DFT results

[harmonic transition-state theory on optB88-vdW//rev-vdW-DF2] Ru(101̄5) surface step EtC₅H₄(a) + O(a) → cyclo[C(CH₂CH₃)CCHCHCH](a) + OH(a) (remark: the same calculation in rev-vdW-DF2 missed its lab check on barriers): log10 of the forward rate constant in s⁻¹ at 200 °C, per site at unit coverages = -2.0, log10 of the forward rate constant in s⁻¹ at 300 °C, per site at unit coverages = 0.6, log10 of the forward rate constant in s⁻¹ at 400 °C, per site at unit coverages = 2.5, lg(k_rev/s⁻¹) at 300 °C, site-normalised, unit coverages = 2.2